compound & symmetry & system & theory & remark & result \\
\hline
reaction Al(CH3CH(CH2)CH3)2(CH2CHCH2)* → Al(CH3CH(CH2)CH3)2* + CH2CHCH2* on Al/Ni-terminated NiAl(110) & - & - & rev-vdW-DF2 & this method puts whole depositions too far uphill & reaction energy with each species adsorbed separately -0.31 eV \\
gas-phase reaction MoO2Br2 + SiH(OSiH3)3 → MoH(O)2Br + SiBr(OSiH3)3 & - & second reactant: a molecular model of a hydride; surface modeled: silica & ωB97X-D3(BJ) & - & entropy change of the reaction at 298 K and 1 bar 19.0 J/(mol K); ΔZPVE from reactants to products -4.4 kJ mol⁻¹ \\
gas-phase dissociative electron attachment e⁻ + GaMeBr2 → GaMeBr + Br⁻ & - & - & B2GP-PLYP-D3(BJ)//ωB97X-D3(BJ) & not checked against measurements & thermodynamic energy threshold E_thr at 0 K 0.55 eV \\
InGaZnO4 quenched into the amorphous state at 270 K ps⁻¹ & - & O atom (bonded to 1 In, 1 Ga and 1 Zn at 1.86 to 2.08 Å), non-defective cell, melt-quench realization 5 & LAK on r2SCAN geometries & such values missed their lab check; a learned potential made the glass & ¹⁷O quadrupolar coupling constant C_Q 2.63 MHz \\
Au diffusion along the Σ5(310)[001] STGB in fcc Cu & - & - & RPBE & the same calculation in r2SCAN missed its lab check & Arrhenius activation energy for diffusion along [001], including any point-defect formation term 1.20 eV; Arrhenius activation energy for diffusion along [1-30], including any point-defect formation term 1.36 eV; activation energy in the easiest direction minus the bulk value -0.36 eV; Q_gb,min − Q_bulk + E_seg -0.88 eV \\
gas-phase reaction Co(MeCp)(chd) → Co(chd) + MeCp & - & chd: 1,3-cyclohexadiene & ωB97M(2)//PBE0-D3(BJ) & not checked against measurements; far from the other functionals; a ground state's spin is unsure & BDE_298 626.3 kJ mol⁻¹ \\
clean TiN (100) facet & - & (1-ethyl-1,4-cyclohexadiene)(ethylbenzene)ruthenium adsorbed on a full inhibitor layer of aniline (bound by aniline → C6H6N* + ½ H2; 4.5 per nm²), surface cell area 1.78 nm² & r2SCAN+rVV10 & its electronic state is in doubt & minimum distance between hydrogen atoms of the molecule and hydrogen atoms of the inhibitors 2.17 Å; Δz of the precursor's Ru from the undisturbed layer's top heavy atom, positive above it 3.8 Å; Bader charge of the adsorbate 0.01 e \\
the gas-phase ion-pair formation e⁻ + SeOF → SeF⁺ + O⁻ + e⁻ & - & - & CCSD(T)//ωB97X-D3(BJ) & not checked against measurements & thermodynamic energy threshold E_thr at 0 K 12.72 eV \\
clean (110)-oriented RuAl surface & - & C atom (bonded to 2 H, N and C) of intact adsorbed HNEtMe, adsorbed at an areal density of 1.00/nm² & RPBE ΔSCF on r2SCAN+rVV10 geometries & not checked against measurements & core-level C 1s binding-energy shift (relative to C bonded to 2 H, N and C in gaseous HNEtMe, after adding the adsorbate-free surface's work function) -0.51 eV \\
zincblende GaN with 4.17% Yb cation substitution & - & fully relaxed, single Ga46Yb2N48 SQS & r2SCAN+rVV10 & not checked against measurements & energy difference from the wurtzite phase, E − E_wurtzite 19.4 meV per formula unit \\
hafnia & P4_2/nmc & Mo interstitial defect (Mo_i) & DD-RSH-CAM & a lower state may be missing; this method missed its lab check on levels & E_ZPL (electron capture, initial charge +3) 3.85 eV; E_rel (e⁻ capture at q = +3) 1.08 eV; mean energy of the phonons coupled to electron capture by a center of charge +3 63 meV; lower bound on the Huang–Rhys factor S for electron capture in charge state +3 17.2; classical nonradiative multiphonon (NMP) barrier for electron capture in charge state +3 1.78 eV; emission peak energy for radiative electron capture in charge state +3 2.77 eV \\
ordered Hf0.5Zr0.5O2 & Cmmm & Ge on the Zr site (Ge_Zr) & DD-RSH-CAM & the carriers may be the host's own; a charge may not be stable & (+1/+2) defect level above the top of the valence band 0.97 eV; (+1/+2) defect level below the bottom of the conduction band 5.48 eV \\
cyclo[C(CH2CH3)(SiH2)CHCHCHCH](a) → cyclo[C(CH2CH3)(SiH)CHCHCHCH](a) + H(a) step on a NiSi2(111) slab with Si termination & - & - & RPBE//rev-vdW-DF2 & - & activation barrier relative to the adsorbed reactant 0.35 eV \\
adsorbed AlH2F on Ru(0001) & - & - & rev-vdW-DF2 & this method missed its lab check on binding energies & ΔG_ads (harmonic approximation, 200 °C, 10 Pa) -2.26 eV; ΔG_ads (harmonic approximation, 300 °C, 10 Pa) -2.01 eV; ΔG_ads (harmonic approximation, 400 °C, 10 Pa) -1.77 eV \\
Si & Fd-3m & As on Si's site at the Lomer edge dislocation, Burgers vector 1/2⟨110⟩, line along ⟨110⟩, glide plane (001), core structure: 5/7 ring, one defect per 15.4 Å of line & HSE06 on r2SCAN geometries & the same calculation in r2SCAN missed its lab check; the crystal between the cell's cores is strongly sheared & binding energy to the dislocation in charge state +1 (positive = attractive) 0.33 eV \\
aqueous [Ir(H2O)6]³⁺ & - & octahedral, singlet & ωB97M-V/SMD//B3LYP-D4 with no outer waters & - & Ir IAO atomic charge 1.42 e; mean IAO charge of the aqua ligands 0.26 e; net atomic charge of the most positive H from IAO population analysis 0.458 e \\